## gaseous SiF2(NH2), name: amidodifluorosilicon
B2GP-PLYP-D3(BJ)//ωB97X-D3(BJ) results
remark: not checked against measurements
vertical ionisation energy (VIE): 8.90 eV
adiabatic IE: 7.52 eV
vertical electron affinity (VEA): 0.84 eV
adiabatic electron affinity: 1.61 eV
anion vertical electron detachment energy (VEDE): 2.48 eV

## gaseous BOCl2, name: dichlorooxoboron
ωB97M-V//ωB97X-D3(BJ) results
remark: not checked against measurements; spin-contaminated; not a one-electron transition, so may not be a spectrum's first strong band
vertical ionisation energy (VIE): 12.23 eV

## gaseous LaCl3(C2H4), name: trichloro(ethylene)lanthanum
ωB97M-V//ωB97X-D3(BJ) results
remark: not checked against measurements
vertical ionisation energy (VIE): 10.98 eV
adiabatic IE: 9.58 eV
vertical electron affinity (VEA): 0.82 eV
adiabatic electron affinity: 1.76 eV
anion vertical electron detachment energy (VEDE): 2.67 eV

## gaseous GaMe2(SH), name: dimethyl(sulfanyl)gallium
PBE0-D3(BJ)//ωB97X-D3(BJ) results
remark: not checked against measurements
vertical ionisation energy (VIE): 9.46 eV
adiabatic IE: 8.84 eV
adiabatic electron affinity: 0.21 eV
anion vertical electron detachment energy (VEDE): 1.14 eV

## gaseous GaH(OH2), name: aquahydridogallium
CCSD(T)//ωB97X-D3(BJ) results
remark: not checked against measurements
vertical ionisation energy (VIE): 7.75 eV
adiabatic IE: 7.41 eV
adiabatic electron affinity (anion is a weakly bound complex of fragments): 0.28 eV
VDE of the anion (dissociated into weakly bound fragments): 0.50 eV

## gaseous InMe(NH2)2, name: diamido(methyl)indium
CCSD(T)//ωB97X-D3(BJ) results
remark: not checked against measurements
vertical ionisation energy (VIE): 8.77 eV
adiabatic electron affinity: 0.32 eV
anion vertical electron detachment energy (VEDE): 1.05 eV

## gaseous Sn(NEtMe)2, name: bis(ethylmethylamido)tin
B2GP-PLYP-D3(BJ)//ωB97X-D3(BJ) results
remark: not checked against measurements; spin-contaminated
vertical ionisation energy (VIE): 7.39 eV

## gaseous TiF4(PH3), name: tetrafluoro(phosphine)titanium
r2SCAN-D4//ωB97X-D3(BJ) results
remark: not checked against measurements
vertical ionisation energy (VIE): 10.97 eV
adiabatic ionization potential (cation consists of loosely bound fragments): 9.50 eV
vertical electron affinity (VEA): 0.39 eV
adiabatic electron affinity (anion is a weakly bound complex of fragments): 1.12 eV
VDE of the anion (dissociated into weakly bound fragments): 2.23 eV

## gaseous SiMe, name: methylsilicon
CCSD(T)//ωB97X-D3(BJ) results
remark: not checked against measurements
vertical ionisation energy (VIE): 7.10 eV
adiabatic IE: 7.01 eV
vertical electron affinity (VEA): 0.75 eV
anion vertical electron detachment energy (VEDE): 0.89 eV

## gaseous NF, name: nitrogen monofluoride
ωB97M-V//ωB97X-D3(BJ) results
remark: not checked against measurements
vertical ionisation energy (VIE): 12.67 eV
adiabatic IE: 12.19 eV
adiabatic electron affinity: 0.25 eV
anion vertical electron detachment energy (VEDE): 0.65 eV

## gaseous CrOCl2, name: dichlorooxochromium
PBE0-D3(BJ)//ωB97X-D3(BJ) results
remark: not checked against measurements
vertical ionisation energy (VIE): 10.72 eV
adiabatic IE: 10.55 eV
vertical electron affinity (VEA): 2.47 eV
adiabatic electron affinity: 2.91 eV
anion vertical electron detachment energy (VEDE): 3.31 eV

## gaseous MoHCl, name: chlorohydridomolybdenum
ωB97M-V//ωB97X-D3(BJ) results
remark: not checked against measurements
vertical ionisation energy (VIE): 8.57 eV
ionization energy (adiabatic, cation rearranged): 8.05 eV
vertical electron affinity (VEA): 1.04 eV
adiabatic electron affinity: 1.75 eV
anion vertical electron detachment energy (VEDE): 2.41 eV

## gaseous WClBr4, name: tetrabromochlorotungsten
r2SCAN-D4//ωB97X-D3(BJ) results
remark: not checked against measurements
vertical ionisation energy (VIE): 8.11 eV
adiabatic IE: 8.04 eV
vertical electron affinity (VEA): 2.96 eV
adiabatic electron affinity: 3.23 eV
anion vertical electron detachment energy (VEDE): 3.28 eV

## gaseous HfCl4(AsH3), name: (arsine)tetrachlorohafnium
PBE0-D3(BJ)//ωB97X-D3(BJ) results
remark: not checked against measurements
vertical ionisation energy (VIE): 10.12 eV
adiabatic IE: 9.42 eV
vertical electron affinity (VEA): 0.65 eV
adiabatic electron affinity: 1.09 eV
anion vertical electron detachment energy (VEDE): 1.85 eV

## gaseous OsBr4, name: osmium tetrabromide
ωB97M-V//ωB97X-D3(BJ) results
remark: not checked against measurements; a ground state's spin is unsure
vertical ionisation energy (VIE): 8.93 eV
adiabatic IE: 8.89 eV
vertical electron affinity (VEA): 2.69 eV
adiabatic electron affinity: 3.80 eV

## gaseous GeMe2(CF3), name: dimethyl(trifluoromethyl)germanium
ωB97M-V//ωB97X-D3(BJ) results
remark: not checked against measurements
vertical ionisation energy (VIE): 8.27 eV
adiabatic IE: 7.21 eV
vertical electron affinity (VEA): 1.27 eV
adiabatic electron affinity: 2.08 eV
anion vertical electron detachment energy (VEDE): 2.65 eV

## gaseous RhH(PF3)2, name: hydridobis(trifluorophosphine)rhodium
PBE0-D3(BJ)//ωB97X-D3(BJ) results
remark: not checked against measurements
vertical ionisation energy (VIE): 8.84 eV
adiabatic IE: 7.92 eV
vertical electron affinity (VEA): 1.18 eV
adiabatic electron affinity: 1.76 eV
anion vertical electron detachment energy (VEDE): 2.42 eV

## gaseous RuH2(PF3)2, name: dihydridobis(trifluorophosphine)ruthenium
B2GP-PLYP-D3(BJ)//ωB97X-D3(BJ) results
remark: not checked against measurements
vertical ionisation energy (VIE): 9.15 eV
ionization energy (adiabatic, cation rearranged): 8.40 eV
vertical electron affinity (VEA): 1.08 eV
adiabatic electron affinity: 2.10 eV
anion vertical electron detachment energy (VEDE): 4.49 eV

## gaseous GeClBr3, name: tribromochlorogermane
ωB97M-V//ωB97X-D3(BJ) results
vertical ionisation energy (VIE): 10.96 eV

## gaseous AlCl(OtBu), name: (tert-butoxo)chloroaluminium
CCSD(T)//ωB97X-D3(BJ) results
remark: not checked against measurements
vertical ionisation energy (VIE): 8.30 eV
ionization energy (adiabatic, cation rearranged): 6.99 eV
vertical electron affinity (VEA): 1.44 eV
adiabatic electron affinity: 1.97 eV
anion vertical electron detachment energy (VEDE): 2.50 eV

## gaseous Sn(OAc), name: (acetato)tin
PBE0-D3(BJ)//ωB97X-D3(BJ) results
remark: not checked against measurements
vertical ionisation energy (VIE): 6.72 eV
adiabatic IE: 6.60 eV
vertical electron affinity (VEA): 0.44 eV
adiabatic electron affinity including structural rearrangement of the anion: 0.85 eV
vertical detachment energy of the rearranged negative ion: 1.47 eV

## gaseous PtI2, name: platinum diiodide
B2GP-PLYP-D3(BJ)//ωB97X-D3(BJ) results
remark: not checked against measurements; includes a large, rough spin-orbit shift
vertical ionisation energy (VIE): 9.28 eV

## gaseous FeBr(CO)4, name: bromotetracarbonyliron
r2SCAN-D4//ωB97X-D3(BJ) results
remark: not checked against measurements
vertical ionisation energy (VIE): 8.39 eV

## gaseous IrCp(C4H6), name: (butadiene)(cyclopentadienyl)iridium
r2SCAN-D4//ωB97X-D3(BJ) results
remark: not checked against measurements
vertical ionisation energy (VIE): 7.15 eV
adiabatic IE: 6.73 eV

## gaseous GeH3Me, name: methylgermane
CCSD(T)//ωB97X-D3(BJ) results
remark: not checked against measurements
vertical ionisation energy (VIE): 11.33 eV
adiabatic ionization potential (cation consists of loosely bound fragments): 9.83 eV

## gaseous RhOCl, name: chlorooxorhodium
PBE0-D3(BJ)//ωB97X-D3(BJ) results
remark: not checked against measurements
vertical ionisation energy (VIE): 10.02 eV
vertical electron affinity (VEA): 2.36 eV
adiabatic electron affinity: 2.91 eV
anion vertical electron detachment energy (VEDE): 3.17 eV

## gaseous WH4, name: tungsten tetrahydride
B2GP-PLYP-D3(BJ)//ωB97X-D3(BJ) results
remark: not checked against measurements
vertical ionisation energy (VIE): 8.90 eV
adiabatic IE: 8.88 eV
vertical electron affinity (VEA): 0.50 eV
adiabatic electron affinity: 0.88 eV
anion vertical electron detachment energy (VEDE): 1.32 eV

## gaseous HfFCl, name: chlorofluorohafnium
B2GP-PLYP-D3(BJ)//ωB97X-D3(BJ) results
remark: not checked against measurements
vertical ionisation energy (VIE): 7.95 eV
adiabatic IE: 7.54 eV
vertical electron affinity (VEA): 0.98 eV
adiabatic electron affinity: 1.15 eV
anion vertical electron detachment energy (VEDE): 1.37 eV

## gaseous AsF2, name: arsenic difluoride
ωB97M-V//ωB97X-D3(BJ) results
remark: not checked against measurements
vertical ionisation energy (VIE): 9.18 eV
adiabatic IE: 9.02 eV
vertical electron affinity (VEA): 0.93 eV
adiabatic electron affinity: 1.15 eV
anion vertical electron detachment energy (VEDE): 1.32 eV

## gaseous Si(CF3), name: (trifluoromethyl)silicon
CCSD(T)//ωB97X-D3(BJ) results
remark: not checked against measurements
vertical ionisation energy (VIE): 8.48 eV
ionization energy (adiabatic, cation rearranged): 6.58 eV
vertical electron affinity (VEA): 1.72 eV
anion vertical electron detachment energy (VEDE): 1.99 eV

## gaseous SeH(OiPr), name: hydrido(isopropoxo)selenium
CCSD(T)//ωB97X-D3(BJ) results
remark: not checked against measurements
vertical ionisation energy (VIE): 9.06 eV
adiabatic electron affinity: 0.56 eV
anion vertical electron detachment energy (VEDE): 2.13 eV

## gaseous RuMeCl, name: chloro(methyl)ruthenium
CCSD(T)//ωB97X-D3(BJ) results
remark: not checked against measurements; a ground state's spin is unsure; spin-contaminated
vertical ionisation energy (VIE): 9.24 eV